Computed values

formula; case; theory; shortest Zr-Ni distance from the solute [Å]; shortest Zr-Al distance from the solute [Å]; Voronoi volume of the Zr solute [Å³]
NiAl (CsCl prototype), Σ3 (112)[1-10] symmetric tilt grain boundary, Zr on Al site; most stable site, one solute atom per 0.80 nm²; r2SCAN meta-GGA; 2.54; 2.67; 13.4